[DFT (r2SCAN)] W2Si3 (105) surface (space group I4/mmm): E_surf = 1.83 J/m2